Q: What does PBE give for Mn3Co3Sn2 in No. 38 (-3% biaxial (001) strain at constant perpendicular cell length)?
A: The ⟨dNN⟩ is 2.496 Å, the shortest Co nearest-neighbour distance is 2.446 Å and the distance from cobalt to the furthest atom in its first coordination sphere is 2.904 Å.

Q: What does PBEsol give for Nb3CN2 in No. 164 (+2.4% biaxial (0001) strain at constant perpendicular cell length)?
A: The ⟨dNN⟩ is 2.223 Å, the shortest C nearest-neighbour distance is 2.220 Å and the distance from carbon to the furthest atom in its first coordination sphere is 2.220 Å.

Task: estimate the PBE result for ZrSi2O6 in No. 21 (applied [001]–[100] shear of +4.5%).
Answer: ⟨dNN⟩ 1.667 Å, shortest Si nearest-neighbour distance 1.625 Å and distance from silicon to the furthest atom in its first coordination sphere 1.634 Å

Q: What does PBEsol give for Na2MgSn in P63/mmc (+2% uniaxial strain along [0001], other dimensions held)?
A: The ⟨dNN⟩ is 3.111 Å, the shortest Mg nearest-neighbour distance is 2.898 Å and the distance from magnesium to the furthest atom in its first coordination sphere is 2.898 Å.